{"compound": "As2In4NSb", "space_group": "I-4, #82", "method": "DFT (PBEsol)", "lowest zone-centre optic mode frequency (negative when imaginary) [cm⁻¹]": 46.97}
{"compound": "AlGaIn3P5", "space_group": "Cm, #8", "method": "DFT (PBEsol)", "calculated E_g^dir [eV]": 1.114}
{"compound": "FeIr3", "space_group": "Fmmm, #69", "method": "DFT (PBEsol)", "volume per atom [Å^3/atom]": 13.4}
{"compound": "Mg2SrZn2", "space_group": "I4/mmm, #139", "method": "MS2", "average DOS within approximately ±0.2 eV of the Fermi level [states/eV per atom]": 0.599}